[the RPA on a reaction (on r2SCAN's orbitals)] MoSeS (molybdenum sulfoselenide) (P-3m1): energy given off on taking up O2 by the RPA = 3.77 eV per molecule
[the RPA on a reaction (on r2SCAN's orbitals)] TlGaSe2 (I4/mcm), reaction: uptake_O2: energy given off on taking up O2 by the RPA = 4.40 eV per molecule
[the RPA on a reaction (on r2SCAN's orbitals, with some energies from r2SCAN+rVV10)] 2H α-indium sesquiselenide (P6_3mc) (remark: with the correction of another form of a product): energy given off on taking up O2 by the RPA = 4.07 eV per molecule
[the RPA on a reaction (on r2SCAN's orbitals, with some energies from r2SCAN+rVV10)] α-copper indium selenide, reaction: uptake_O2 (remark: with the correction of another form of a product): energy given off on taking up O2 by the RPA = 3.85 eV per molecule